Crystal, Symmetry, Case, Functional, Quadrupole coupling eQVzz/h of ¹¹B [MHz], Net spin on the atom (in its Voronoi cell) [electrons]
BN, F-43m, "C on B's site next to S on N's site, charge +1, spin 1/2, about C3v symmetry, nucleus: B with 3 N at 1.53 to 1.54 Å and 1 S at 1.77 Å, 3.08 Å from the atom with the most spin, mean of 3 alike", r2SCAN on HSE06 geometries, 0.64, 0.004